compound, case, functional, remark, ⁷¹Ga quadrupolar coupling constant C_Q [MHz]
amorphous In-Ga mixed oxide with a molar In-to-Ga ratio of 1:2, "Ga atom (bonded to 4 O at 1.81 to 1.87 Å), defect-free, melt-quenched sample 4", LAK on r2SCAN geometries, such values missed their lab check; a learned potential made the glass, 18.8